DFT results

Task: estimate the r2SCAN ΔSCF on r2SCAN+rVV10 geometries result for a C atom (bonded to 3 H and N; one of 6 alike) of intact adsorbed Al(NMe2)3 on HfO$_{2}$(-111) (monoclinic, hydroxylated, 2.3 terminal OH nm⁻² + 2.3 bridging OH nm⁻²) (surface coverage 0.76 nm⁻²) (remark: its lab check passed, but had no case like this).
Answer: core-level C 1s binding energy (from the vacuum level of the adsorbate-free surface, calibrated to one measured line) 289.70 eV